First-principles data

DD-r2SCAN gives the point defect Te_O in m-HfO₂ (on O bonded to 4 Hf at 2.20 Å on average, magnetization 0 μB per cell at charge +6 and 1 μB per cell at charge +5) (remark: it has rearranged away from the named sites; one charge is never the lowest (negative U); an unsure charge correction; one vibration describes it poorly; the host also self-traps holes; such barriers missed their lab check, and real ones can be far lower) a classical barrier to hole trapping by the defect in charge state +5, from configuration-coordinate curves of 0.03 eV and a nonradiative hole capture barrier in the Marcus approximation, charge state +5 before capture of 0.04 eV.